First-principles data

Formula, Symmetry, System, Method, Remark, Result
alpha-Al2O3, "R-3c, no. 167", "F substituting for O adjacent to Ga substituting for Al, charge 0, spin 1/2, about C1 symmetry, nucleus: O with 3 Al at 1.82 to 1.94 Å and 1 Ga at 1.93 Å, 1.93 Å from the atom with the most spin", PBEsol on HSE06 geometries, this charge is never the stable one, ¹⁷O hyperfine coupling (Axx + Ayy + Azz)/3 -103 MHz; electron–nuclear dipolar coupling constant T for ¹⁷O (A∥ = A_iso + 2T) -13.0 MHz; e²qQ/h for ¹⁷O 2.32 MHz; net unpaired spin inside the atomic Voronoi polyhedron 0.088 electrons
monoclinic HfO2, P21/c, "S on O's site next to S on O's site, charge +1, spin 1/2, on the O site with 3 Hf at a mean 2.08 Å and the O site with 3 Hf at a mean 2.08 Å, about C1 symmetry, nucleus: O with 4 Hf at 2.08 to 2.27 Å, 6.97 Å from the atom with the most spin", PBEsol on HSE06 geometries, this charge is never the stable one, ¹⁷O hyperfine coupling (Axx + Ayy + Azz)/3 -6.36 MHz; electron–nuclear dipolar coupling constant T for ¹⁷O (A∥ = A_iso + 2T) -1.76 MHz; e²qQ/h for ¹⁷O 0.76 MHz; net unpaired spin inside the atomic Voronoi polyhedron 0.012 electrons
m-ZrO2, -, "C substituting for O adjacent to Si substituting for Zr, charge +1, spin 1/2, on the O site with 4 Zr at a mean 2.21 Å, about C1 symmetry, nucleus: O with 1 Si at 1.65 Å and 2 Zr at 2.13 to 2.20 Å, 2.68 Å from the atom with the most spin", HSE06 hybrid DFT, this charge is never the stable one, ¹⁷O hyperfine coupling (Axx + Ayy + Azz)/3 -4.16 MHz; electron–nuclear dipolar coupling constant T for ¹⁷O (A∥ = A_iso + 2T) -1.56 MHz; e²qQ/h for ¹⁷O -3.02 MHz; ηQ 0.58; net unpaired spin inside the atomic Voronoi polyhedron 0.009 electrons; s-projected spin magnetization within the atom's PAW sphere 0.001 electrons
HfZrO4, "Pc, no. 7", "La substituting for Hf adjacent to an O vacancy, polar orthorhombic phase, Hf and Zr in alternate (001) planes, charge +2, spin 1/2, on the O site with 2 Hf and 1 Zr at a mean 2.11 Å, about C1 symmetry, nucleus: O with 1 Hf at 2.01 Å, 1 Zr at 2.15 Å and 1 La at 2.46 Å, 2.33 Å from the atom with the most spin", PBEsol on HSE06 geometries, the defect's images may have set the spin's place, ¹⁷O hyperfine coupling (Axx + Ayy + Azz)/3 -24.9 MHz; electron–nuclear dipolar coupling constant T for ¹⁷O (A∥ = A_iso + 2T) -46.6 MHz; e²qQ/h for ¹⁷O -4.53 MHz; net unpaired spin inside the atomic Voronoi polyhedron 0.302 electrons